Computed values

1. F-43m ZnSe(110)/Cmc21 Sr2Nb2O7(010) interface: r2SCAN+rVV10 with HSE06 band edges valence offset (film less substrate) 2.95 eV, conduction offset (film less substrate) 1.24 eV
2. Ta(111)/ML WSSe (Se side down) junction: r2SCAN+rVV10 unrelaxed work of separation 1.17 J/m², spacing 2.33 Å, work function of the contact 3.94 eV, change of vacuum level on adding the sheet 0.821 eV
3. P63/mmc InSe(0001) covered by Fm-3m NaBr(100): r2SCAN+rVV10 work of separation 0.181 J/m², shortest distance across 3.44 Å, interface dipole 0.0618 eV
4. CoNi3Si8 [Pm-3m]: r2SCAN bulk modulus 177 GPa
5. F-43m ZnS(110) covered by R-3c Zr3O(10-11): r2SCAN+rVV10 (remark: this method failed a lab check: work of separation) work of separation 2.23 J/m²
6. F-43m GaP(110) covered by P6/mmm ZrB2(10-11): r2SCAN+rVV10 shortest distance across 1.95 Å, interface dipole -0.489 eV
7. Pnma YF3(101)/R-3m CdCl2(0001) interface: r2SCAN+rVV10 with HSE06 band edges valence offset (film less substrate) -1.87 eV, conduction offset (film less substrate) 3.58 eV
8. P21/m V2O5(001) covered by R-3m Sb(01-15): r2SCAN+rVV10 shortest distance across 2.46 Å, interface dipole -3.12 eV
9. Cmcm InI(111)/P63/mmc SrCuAs(10-12) interface: r2SCAN+rVV10 with HSE06 band edges valence offset (film less substrate) -0.995 eV, conduction offset (film less substrate) -0.103 eV
10. Fm-3m PbS(100) covered by I4/mmm CaO2(001): r2SCAN+rVV10 work of separation 0.417 J/m², shortest distance across 2.94 Å, interface dipole -0.186 eV
11. I4/mmm Sr4As2O(001) covered by Fm-3m SrO(100): r2SCAN+rVV10 work of separation 0.547 J/m², shortest distance across 2.52 Å, interface dipole -1.26 eV
12. R-3c LaAlO3(10-11)/P42/mnm GeO2(101) interface: r2SCAN+rVV10 with HSE06 band edges valence offset (film less substrate) -1.67 eV, conduction offset (film less substrate) -0.175 eV
13. Pna21 MgSiN2(120) covered by Pnma Li3PO4(110), fit 2: r2SCAN+rVV10 work of separation 1.24 J/m², shortest distance across 1.79 Å, interface dipole -1.60 eV
14. P-3m1 La2O2S(01-11)/P-3m1 Sm2O2S(01-11) interface: r2SCAN+rVV10 with HSE06 band edges (remark: 4f levels left out) valence offset (film less substrate) -0.308 eV, conduction offset (film less substrate) -0.158 eV
15. Cd(0001) coating on tetragonal zirconia-structured HfO2(001): r2SCAN+rVV10 with HSE06 band edges electron barrier 1.25 eV
16. Fm-3m CaO(100) covered by Cmcm CaAg(111): r2SCAN+rVV10 shortest distance across 2.36 Å, interface dipole 1.79 eV
17. TiNiAl [Cmcm], partner: sapphire(0001): PBEsol work of adhesion to sapphire(0001) by PBEsol 2.35 J/m², wetting ratio with sapphire(0001) by PBEsol 0.56
18. Cd7SnTe8 [F-43m]: r2SCAN+rVV10 magnetic moment 0.00 μB/atom
19. P21/c La2SiO5(010)/P212121 BaSiO3(001) interface: r2SCAN+rVV10 with HSE06 band edges valence offset (film less substrate) 0.356 eV, conduction offset (film less substrate) 0.138 eV
20. Fd-3m Ag2MoO4(111)/P63/mmc WS2(0001) interface: r2SCAN+rVV10 with HSE06 band edges valence offset (film less substrate) 0.183 eV, conduction offset (film less substrate) 2.17 eV
21. Pm-3m YZn(110) on C2/c Bi2Se3O10(110): r2SCAN+rVV10 with HSE06 band edges (remark: this method failed a lab check: a barrier's change between two metals on one substrate) electron barrier 0.429 eV, hole barrier 4.26 eV
22. Im-3m Fe(110) on Fd-3m Mg2GeO4(110): r2SCAN+rVV10 with HSE06 band edges (remark: this method failed a lab check: a barrier's change between two metals on one substrate) electron barrier 1.46 eV, hole barrier 3.79 eV
23. P63/mmc Mg(0001) on Fm-3m KI(100): r2SCAN+rVV10 with HSE06 band edges (remark: this method failed a lab check: a barrier's change between two metals on one substrate) electron barrier 1.82 eV, hole barrier 2.89 eV
24. Mg2GeS4 [Pnma]: r2SCAN bulk modulus 58 GPa